DFT results

With r2SCAN+U, we obtain for CoCrO<sub>4</sub> (cobalt chromate) (Cmcm, orthorhombic) (element: Li) an average binding energy of interstitial Li of 2.99 eV per atom, an average lithium insertion voltage of 2.99 V, a relative volume change on filling with lithium of 3.0 %, a moles of Li atoms taken up per mole of host formula units of 1 and an E<sub>hull</sub> of the Li-filled phase (that phase excluded from the hull) of 111 meV per atom.
With r2SCAN+U, we obtain for CrAs<sub>2</sub>O<sub>7</sub> (P2<sub>1</sub>, monoclinic) (element: Li) a mean binding energy of Li in the voids of 4.79 eV per atom, a mean voltage on filling with Li of 4.79 V, a swelling on filling with Li of 2.3 %, an energy above rivals once filled with Li of 9 meV per atom and a mean voltage of filling it with Li of 4.79 V.
With r2SCAN+U, we obtain for MnO<sub>2</sub> (manganese dioxide) (R-3m, rhombohedral) (element: Li) a mean binding energy of Li in the voids of 3.30 eV per atom, a mean voltage on filling with Li of 3.30 V, a swelling on filling with Li of 11.8 %, an energy above rivals once filled with Li of 15 meV per atom and a mean voltage of filling it with Li of 3.30 V.
With r²SCAN, we obtain for LiTiVO4 (P4122) (element: Li) an average binding energy of interstitial Li of 1.69 eV per atom, an average lithium insertion voltage of 1.69 V, a relative volume change on filling with lithium of -0.8 %, a moles of Li atoms taken up per mole of host formula units of 1 and an E<sub>hull</sub> of the Li-filled phase (that phase excluded from the hull) of -15 meV per atom.
With r2SCAN+U, we obtain for CaFeF<sub>6</sub> (P-1, triclinic) (element: Li) an average binding energy of interstitial Li of 6.31 eV per atom, an average lithium insertion voltage of 6.31 V, a relative volume change on filling with lithium of 6.8 %, a moles of Li atoms taken up per mole of host formula units of 1 and an E<sub>hull</sub> of the Li-filled phase (that phase excluded from the hull) of 29 meV per atom.
With r2SCAN+U, we obtain for MoO(P<sub>2</sub>O<sub>7</sub>) (P1, triclinic) (element: Li) an average binding energy of interstitial Li of 4.15 eV per atom, an average lithium insertion voltage of 4.15 V, a relative volume change on filling with lithium of -1.2 %, a moles of Li atoms taken up per mole of host formula units of 1 and an E<sub>hull</sub> of the Li-filled phase (that phase excluded from the hull) of 41 meV per atom.
Calculations on CoGeF<sub>8</sub> (Imm2, orthorhombic) (element: Li) with r2SCAN+U yield an average binding energy of interstitial Li of 6.96 eV per atom, an average lithium insertion voltage of 6.96 V, a relative volume change on filling with lithium of 7.3 %, a moles of Li atoms taken up per mole of host formula units of 1 and an E<sub>hull</sub> of the Li-filled phase (that phase excluded from the hull) of 52 meV per atom.
Calculations on MnF<sub>4</sub> (manganese tetrafluoride) (Pna2<sub>1</sub>, orthorhombic) (element: Li) with r2SCAN+U yield an average binding energy of interstitial Li of 5.50 eV per atom, an average lithium insertion voltage of 5.50 V, a relative volume change on filling with lithium of 13.9 %, a moles of Li atoms taken up per mole of host formula units of 1 and an E<sub>hull</sub> of the Li-filled phase (that phase excluded from the hull) of -12 meV per atom.
With r2SCAN+U, we obtain for Cr<sub>2</sub>TiO<sub>8</sub> (C2/m, monoclinic) (element: Li) an average binding energy of interstitial Li of 3.60 eV per atom, an average lithium insertion voltage of 3.60 V, a relative volume change on filling with lithium of -5.9 %, a moles of Li atoms taken up per mole of host formula units of 1 and an E<sub>hull</sub> of the Li-filled phase (that phase excluded from the hull) of 66 meV per atom.
With r2SCAN+U, we obtain for VO(AsO4) (P1) (element: Li) an average binding energy of interstitial Li of 3.82 eV per atom, an average lithium insertion voltage of 3.82 V, a relative volume change on filling with lithium of 0.1 %, a moles of Li atoms taken up per mole of host formula units of 0.5 and an E<sub>hull</sub> of the Li-filled phase (that phase excluded from the hull) of -3 meV per atom.
Calculations on MnFeNbO<sub>6</sub> (R3, rhombohedral) (element: Li) with r2SCAN+U yield a mean binding energy of Li in the voids of 3.51 eV per atom, a mean voltage on filling with Li of 3.51 V, a swelling on filling with Li of 2.4 %, an energy above rivals once filled with Li of 52 meV per atom and a mean voltage of filling it with Li of 3.51 V.
With r2SCAN+U, we obtain for Mn<sub>2</sub>CrO<sub>6</sub> (P-1, triclinic) (element: Li) a mean binding energy of Li in the voids of 3.65 eV per atom, a mean voltage on filling with Li of 3.65 V, a swelling on filling with Li of 4.8 %, an energy above rivals once filled with Li of 42 meV per atom and a mean voltage of filling it with Li of 3.65 V.